Calculated properties

Crystal  Case  Method  Remark  Result
alpha-cristobalite SiO2 (101) surface, single silanol coverage 4.9 /nm²  reaction O-H* + SiMe3(OMe) + MeNH2 → O-SiMe3* + MeOH + MeNH2 (first ligand exchange), 1.63 nm² cell  ωB97M-V//r2SCAN+rVV10  r2SCAN+rVV10 missed its lab check on barriers; the saddle may be that of another motion  activation energy from the adsorbed state 1.18 eV; saddle-point energy relative to the separated reactants -0.42 eV; reverse activation barrier measured from the adsorbed final state 1.09 eV; effective energy barrier including the desorption step (largest climb from any state to any later state) 1.34 eV
hydrogen-terminated Si(001)-2×1 surface, in-plane strain +1.5% (positive = tensile)  reaction H(g) + H* → H2(g) (abstraction by a radical) at a surface Si atom, 2.44 nm² cell  r2SCAN+rVV10  this method missed its lab check on barriers; no saddle was found  barrier height with respect to the start of the path 0.00 eV